Calculated properties

HSE06 on r2SCAN geometries gives an O atom (bonded to 2 Ga and 1 Zn; 3.44 Å from the defect) at interstitial H (charge +1; as a hydroxyl; nearest metals Zn at 2.3 Å, In at 2.7 Å, In at 2.7 Å, In at 2.8 Å and Zn at 3.0 Å) in a-InGaZnO₄ obtained at a quenching rate of 3 K ps⁻¹ (remark: such values missed their lab check; a learned potential made the glass) a ¹⁷O NMR quadrupolar coupling parameter C_Q of 5.15 MHz. HSE06 on r2SCAN geometries gives an O atom (bonded to 3 Ga; 3.35 Å from the defect) at interstitial H (charge +1; as a hydroxyl; nearest metals Ga at 2.3 Å, Ga at 2.4 Å, Ga at 2.5 Å, Ga at 2.7 Å and Ga at 3.1 Å) in a-Ga₂O₃ (remark: such values missed their lab check; a learned potential made the glass) a ¹⁷O NMR quadrupolar coupling parameter C_Q of 5.72 MHz. transition-state theory on optB88-vdW//r2SCAN+rVV10 predicts that the reaction [C4H11O3Si]* + Ru(tmm)(CO)3 → [C4H11O3Si]Ru(tmm)(CO)2* + CO (Ru(tmm)(CO)3 = tricarbonyl(trimethylenemethane)ruthenium) at a full inhibitor layer of butyltrihydroxysilane (bound by Si(nBu)(OH)3 → SiC4H11O3* + H*; 2.8 per nm²) on methylated amorphous SiO2 (a model of SiOCH), with 2.8 Si-CH3 and 1.4 OH per nm² (1.45 nm² cell, gas at 10 Pa) (remark: not checked against measurements; one patch of a glass that a learned potential made; the slab may have a lower form; with estimated vibrations) has an E_A (Arrhenius) for volatile product desorption at 250 °C of 0.17 eV and a log10 k_des (k_des in s⁻¹) for the gaseous product at 250 °C of 12.4. DFT (r2SCAN) predicts that a Mg-vacancy complex in fcc Ir (most stable configuration on the diffusion path) (remark: the same calculation in PBEsol missed its lab check) has a defect relaxation volume of -4.0 Å³.